Computed values

* Mg3Y [#221], neutral Y vacancy, in the yttrium-rich limit, using a cell of 32 atoms: PET-OMat-S (machine-learned potential) E_f 1.66 eV
* KHO [#14], neutral Cu interstitial defect, relative to the pure elements, supercell of 24 atoms: WC E_f 3.99 eV
* Mg4SnSiO8 [P3m1], neutral O vacancy (site 3 of 4), 42-atom cell, from the pure elements: hybrid DFT (HSE06) E_f 6.35 eV
* Cd3ZnSe3Te [#25], neutral Zn vacancy, relative to the pure elements, supercell of 32 atoms: DFT (r2SCAN) E_f 3.06 eV
* MgCdZn3O5 [Cm], neutral Zn vacancy (site 2 of 3), 30-atom cell, from the pure elements: GAM E_f 5.48 eV
* BeCd2Zn5Te8 [R3m], neutral Zn vacancy (site 5 of 5), 48-atom cell, from the pure elements: DFT-PBEsol E_f 2.17 eV
* FeRh2Pt [#123], neutral Rh-on-Pt antisite, relative to the pure elements, supercell of 32 atoms: DFT-PBEsol E_f 0.34 eV
* ZrRuCo2B [#123], neutral Co vacancy, relative to the pure elements, supercell of 30 atoms: SevenNet-0 (machine-learned potential) E_f 1.02 eV
* NaBeAs [#194], neutral As vacancy, relative to the pure elements, supercell of 54 atoms: DFT (r2SCAN) E_f 5.05 eV
* NbCuAl2 [#123], neutral N interstitial defect, relative to the pure elements, supercell of 32 atoms: DFT-PBEsol E_f 0.01 eV
* BaSnNb2O8 [P-1], neutral Nb vacancy, 36-atom cell, from the pure elements: hybrid DFT (HSE06) E_f 13.24 eV
* Na2CdGeSe4 [#82], neutral Na vacancy (site 1 of 2), relative to the pure elements, supercell of 32 atoms: hybrid DFT (HSE06) (remark: doubtful: it includes the strain energy of another functional's geometry) E_f 3.32 eV
* TaW2MoSi8 [#12], neutral Ta-on-W antisite, relative to the pure elements, supercell of 36 atoms: hybrid DFT (HSE06) (remark: doubtful: it includes the strain energy of another functional's geometry) E_f -0.16 eV
* CsYCdBr6 [#149], neutral interstitial Cs, relative to the pure elements, supercell of 27 atoms: DFT (r2SCAN) E_f -1.00 eV
* CaHe2ZrF6 [Fm-3m], neutral He vacancy, 40-atom cell, from the pure elements: DFT-PBEsol E_f -0.02 eV
* LaPtSbO6 [#149], neutral Pt vacancy, relative to the pure elements, supercell of 54 atoms: vdW-DF (remark: doubtful: it includes the strain energy of another functional's geometry) E_f 5.81 eV